Computed values

## MgCaSrPSb (space group Cmc2<sub>1</sub>, orthorhombic)
HSE06 results
heat of formation: -1.1 eV/atom

## ordered Cd<sub>0.25</sub>Zn<sub>0.75</sub>Se<sub>0.5</sub>Te<sub>0.5</sub> (space group Cm, monoclinic)
MS0 results
remark: doubtful: it includes the strain energy of another functional's geometry
heat of formation: -0.5 eV/atom

## ZnLaPO (space group P4/nmm, tetragonal)
AM05 results
heat of formation: -1.9 eV/atom

## Zn<sub>3</sub>BeSeTe<sub>3</sub> (space group Pmm2, orthorhombic)
vdW-DF3-opt2 results
heat of formation: -0.4 eV/atom

## Ba2Mg2Se3S (space group Pmm2)
PET-MAD-S 1.6 (machine-learned potential) results
heat of formation: -2.0 eV/atom

## BiLi<sub>2</sub>Na (space group R3m, rhombohedral)
PET-OMat-S (machine-learned potential) results
heat of formation: -0.4 eV/atom

## Sc3SbSe2Te4 (space group R3m)
rVV10 results
heat of formation: -1.0 eV/atom

## MnVRb<sub>2</sub>F<sub>6</sub> (space group Fm-3m, cubic)
r²SCAN results
heat of formation: -3.1 eV/atom